Simulation summary

formula, symmetry, functional, calculated minimum direct band gap [eV]
Cd2ZnTe3, Cc, HSE, 1.76